{"formula": "wurtzstannite Cu2ZnSnS4", "case": "substitutional tantalum impurity at the tin site, 1-in-4 replacement", "xc": "r²SCAN", "substitutional energy [eV]": -0.66}